First-principles data

At the HSE06 level, Cd₇S₅Se₂ (R3m) shows a theoretical smallest direct gap of 1.653 eV.
According to evGW0@r2SCAN, tin sesquioxide (Sn₂O₃) (C2/m) ((001) plane strained biaxially by +2%) has a theoretical smallest direct gap of 3.391 eV.
At the HISS level, AgAuIn₂Se₄ (I4̄) shows a theoretical smallest direct gap of 0.836 eV and a hole mass (harmonic mean over directions) of 0.212 m_e.
At the DSH level, Hf₂N₂Te (Immm) shows a theoretical smallest direct gap of 1.602 eV.